ZnTe (F-43m) with N on 6.25% of the Te sites (1.1×10²¹ cm⁻³), periodic array of neutral dopants, at the undoped r2SCAN+rVV10 lattice, no spin-orbit coupling / DFT (r2SCAN) (remark: the same calculation in HSE06 missed its lab check) / calculated band gap change of the undoped host at the same hole concentration in a jellium background 0.020 eV / shift of the absorption edge to higher energy in the dopant-free host with the same number of holes in jellium 0.472 eV / conductivity effective mass of the undoped host with an equal hole concentration in jellium 0.547 m0 / unscreened plasma energy Ep of the host crystal with the same hole density compensated by jellium instead of dopant ions 1.67 eV